DFT results

RuMoHf2 in #123
functional: PET-OMat-S (machine-learned potential)
single-crystal elastic constant C44: 60.93 GPa
VRH Poisson's ratio: 0.337
v_L (polycrystal): 4.481 km s⁻¹
polycrystalline shear wave velocity: 2.220 km s⁻¹
Debye characteristic temperature from elastic data: 285.0 K

MoNiCu2 in P4mm
functional: PET-OMat-S (machine-learned potential)
single-crystal elastic constant C44: 110.9 GPa
VRH Poisson's ratio: 0.323
v_L (polycrystal): 5.392 km s⁻¹
polycrystalline shear wave velocity: 2.759 km s⁻¹
Debye characteristic temperature from elastic data: 396.1 K

Hg3BeTe4 in #121
functional: PBEsol
single-crystal elastic constant C44: 25.14 GPa
VRH Poisson's ratio: 0.325
v_L (polycrystal): 3.048 km s⁻¹
polycrystalline shear wave velocity: 1.552 km s⁻¹
Debye characteristic temperature from elastic data: 165.1 K

HgCd4STe4 in #160
functional: PBEsol
single-crystal elastic constant C44: 12.43 GPa
VRH Poisson's ratio: 0.353
v_L (polycrystal): 3.191 km s⁻¹
polycrystalline shear wave velocity: 1.519 km s⁻¹
Debye characteristic temperature from elastic data: 159.9 K

Al4NPAs2 in #121
functional: r2SCAN
single-crystal elastic constant C44: 76.65 GPa
VRH Poisson's ratio: 0.259
empirically predicted hardness H_V: 8.831 GPa
v_L (polycrystal): 7.246 km s⁻¹
polycrystalline shear wave velocity: 4.132 km s⁻¹
Debye characteristic temperature from elastic data: 518.4 K

ZnCuRh2Sc4 in #166
functional: MACE-MPA-0 (machine-learned potential)
single-crystal elastic constant C44: 36.90 GPa
VRH Poisson's ratio: 0.330
v_L (polycrystal): 4.899 km s⁻¹
polycrystalline shear wave velocity: 2.469 km s⁻¹
Debye characteristic temperature from elastic data: 318.4 K

AgSrGe3 in #107
functional: PET-OMat-S (machine-learned potential)
single-crystal elastic constant C44: 25.13 GPa
VRH Poisson's ratio: 0.366
v_L (polycrystal): 3.664 km s⁻¹
polycrystalline shear wave velocity: 1.684 km s⁻¹
Debye characteristic temperature from elastic data: 199.4 K

In3Rh2Sc3 in #189
functional: PET-OMAD-S (machine-learned potential)
single-crystal elastic constant C44: 59.67 GPa
VRH Poisson's ratio: 0.279
v_L (polycrystal): 4.719 km s⁻¹
polycrystalline shear wave velocity: 2.611 km s⁻¹
Debye characteristic temperature from elastic data: 323.5 K

Al5CuCo in #160
functional: EAM (force field)
remark: doubtful: it relaxed to a cell whose proportions differ from the given one's by over 8%
single-crystal elastic constant C44: 34.62 GPa
VRH Poisson's ratio: 0.321
v_L (polycrystal): 5.921 km s⁻¹
polycrystalline shear wave velocity: 3.041 km s⁻¹
Debye characteristic temperature from elastic data: 409.8 K

Ni2PdCo3 in #187
functional: PET-OMat-S (machine-learned potential)
single-crystal elastic constant C44: 68.54 GPa
VRH Poisson's ratio: 0.299
v_L (polycrystal): 5.529 km s⁻¹
polycrystalline shear wave velocity: 2.959 km s⁻¹
Debye characteristic temperature from elastic data: 433.2 K

CrNb2ZrC4 in #160
functional: PET-OMat-S (machine-learned potential)
single-crystal elastic constant C44: 174.9 GPa
VRH Poisson's ratio: 0.249
v_L (polycrystal): 7.970 km s⁻¹
polycrystalline shear wave velocity: 4.609 km s⁻¹
Debye characteristic temperature from elastic data: 682.5 K

Al3NiCo2 in #156
functional: r2SCAN
remark: doubtful
single-crystal elastic constant C44: 54.57 GPa
VRH Poisson's ratio: 0.372
v_L (polycrystal): 5.796 km s⁻¹
polycrystalline shear wave velocity: 2.616 km s⁻¹
Debye characteristic temperature from elastic data: 378.4 K

AgPd2Sc2 in #127
functional: PET-OMAD-S (machine-learned potential)
single-crystal elastic constant C44: 42.49 GPa
VRH Poisson's ratio: 0.348
v_L (polycrystal): 4.495 km s⁻¹
polycrystalline shear wave velocity: 2.169 km s⁻¹
Debye characteristic temperature from elastic data: 277.7 K

Al2AuSc3 in #123
functional: PET-OMat-S (machine-learned potential)
single-crystal elastic constant C44: 70.31 GPa
VRH Poisson's ratio: 0.326
v_L (polycrystal): 4.760 km s⁻¹
polycrystalline shear wave velocity: 2.419 km s⁻¹
Debye characteristic temperature from elastic data: 299.7 K

Zn4SSePo2 in #121
functional: PET-MAD-S 1.6 (machine-learned potential)
single-crystal elastic constant C44: 31.64 GPa
Γ-point frequency of the computational cell's topmost phonon branch: 260.9 cm^-1
VRH Poisson's ratio: 0.303
v_L (polycrystal): 3.644 km s⁻¹
polycrystalline shear wave velocity: 1.937 km s⁻¹
Debye characteristic temperature from elastic data: 217.4 K

Ni5Pd in #189
functional: SevenNet-0 (machine-learned potential)
single-crystal elastic constant C44: 60.92 GPa
VRH Poisson's ratio: 0.353
v_L (polycrystal): 5.587 km s⁻¹
polycrystalline shear wave velocity: 2.660 km s⁻¹
Debye characteristic temperature from elastic data: 393.4 K

Pt2MnZr in #119
functional: PET-OMat-S (machine-learned potential)
single-crystal elastic constant C44: 86.04 GPa
VRH Poisson's ratio: 0.306
v_L (polycrystal): 4.144 km s⁻¹
polycrystalline shear wave velocity: 2.193 km s⁻¹
Debye characteristic temperature from elastic data: 287.2 K

NiPtBa6 in #163
functional: PET-OMat-S (machine-learned potential)
single-crystal elastic constant C44: 7.14 GPa
VRH Poisson's ratio: 0.265
v_L (polycrystal): 2.216 km s⁻¹
polycrystalline shear wave velocity: 1.254 km s⁻¹
Debye characteristic temperature from elastic data: 113.4 K

Ba2PdCuP2 in P-6m2
functional: SevenNet-0 (machine-learned potential)
single-crystal elastic constant C44: 16.66 GPa
VRH Poisson's ratio: 0.353
v_L (polycrystal): 3.878 km s⁻¹
polycrystalline shear wave velocity: 1.847 km s⁻¹
Debye characteristic temperature from elastic data: 212.6 K

Y2CaTe3 in #164
functional: SevenNet-0 (machine-learned potential)
single-crystal elastic constant C44: 28.07 GPa
VRH Poisson's ratio: 0.356
v_L (polycrystal): 3.264 km s⁻¹
polycrystalline shear wave velocity: 1.542 km s⁻¹
Debye characteristic temperature from elastic data: 165.0 K

BiCu3Ba2O6 in #123
functional: MACE-MPA-0 (machine-learned potential)
single-crystal elastic constant C44: 12.70 GPa
VRH Poisson's ratio: 0.316
v_L (polycrystal): 3.970 km s⁻¹
polycrystalline shear wave velocity: 2.061 km s⁻¹
Debye characteristic temperature from elastic data: 272.9 K

Ti3TaGa2C2 in P3m1
functional: PET-OMat-S (machine-learned potential)
single-crystal elastic constant C44: 107.2 GPa
VRH Poisson's ratio: 0.217
v_L (polycrystal): 6.179 km s⁻¹
polycrystalline shear wave velocity: 3.716 km s⁻¹
Debye characteristic temperature from elastic data: 508.0 K

CoTi4 in #87
functional: MACE-MPA-0 (machine-learned potential)
single-crystal elastic constant C44: 35.19 GPa
VRH Poisson's ratio: 0.391
v_L (polycrystal): 5.416 km s⁻¹
polycrystalline shear wave velocity: 2.290 km s⁻¹
Debye characteristic temperature from elastic data: 310.7 K

Ba4LaO5 in I4
functional: SevenNet-l3i5 (machine-learned potential)
single-crystal elastic constant C44: 29.45 GPa
VRH Poisson's ratio: 0.306
v_L (polycrystal): 3.912 km s⁻¹
polycrystalline shear wave velocity: 2.068 km s⁻¹
Debye characteristic temperature from elastic data: 246.8 K